Computed values

When phenol adsorbed on bare W(110) (coverage 0.88 per nm², intact) is calculated with r2SCAN+rVV10, the minimum C-W distance between adsorbate C and surface W is 2.18 Å, the minimum O-W distance between adsorbate O and surface W is 2.35 Å, the largest-magnitude change in C-C bond length on adsorption (signed) is 0.083 Å, the largest C-O bond length change, adsorbed minus free molecule is 0.053 Å and the largest C-H bond length change, adsorbed minus free molecule is 0.026 Å.